| Crystal | Symmetry | Case | Functional | Remark | Result |
|---|---|---|---|---|---|
| GaInZnO4 | R3m | Be at the Ga position, orientationally averaged, ordered configuration, 1×10²⁰ cm⁻³ defects in the +1 charge state, without scattering by free carriers | PBEsol (partly with r²SCAN force constants) + T-matrix and Boltzmann transport | the same calculation in r2SCAN missed its lab check on dopants that give free carriers; the defect's scattering is probably a little low; the real, disordered material conducts heat much less well | lattice thermal conductivity at 300 K (with only the defect's force-constant change) 17.2 W/(m K) |
| beta-Ga2O3 | C2/m | Fe on Ga's site, octahedral Ga site, charge +1, 2 unpaired electrons, no free-carrier scattering, averaged over directions | HSE06 (partly with r²SCAN force constants) + T-matrix and Boltzmann transport | the same calculation in r2SCAN missed its lab check on dopants that give free carriers; the defect's scattering is probably a little low; leaves out scattering by the defect's spin or reorientation; the change in the bonds probably reaches beyond the atoms calculated | lattice thermal conductivity at 300 K (1e17 defects/cm³) 16.2 W/(m K); lattice thermal conductivity at 300 K (1e18 defects/cm³) 16.2 W/(m K); lattice thermal conductivity at 300 K (1e19 defects/cm³) 16.2 W/(m K); lattice thermal conductivity at 300 K (1e20 defects/cm³) 15.5 W/(m K); lattice thermal conductivity at 300 K (1e21 defects/cm³) 11.9 W/(m K) |
| 3C-SiC | F-43m | Ti on C's site, charge +1, 1 unpaired electron, Ti relaxed off the site, like an interstitial beside a vacancy, no free-carrier scattering | HSE06 (partly with r²SCAN force constants) + T-matrix and Boltzmann transport | the same calculation in r2SCAN missed its lab check on dopants that give free carriers; the defect's scattering is probably a little low; leaves out scattering by the defect's spin or reorientation; may not be converged in the phonon mesh; from a small supercell, whose images affect the defect strongly | lattice thermal conductivity at 300 K (1e17 defects/cm³) 538 W/(m K); lattice thermal conductivity at 300 K (1e18 defects/cm³) 510 W/(m K); lattice thermal conductivity at 300 K (1e19 defects/cm³) 379 W/(m K); lattice thermal conductivity at 300 K (1e20 defects/cm³) 191 W/(m K) |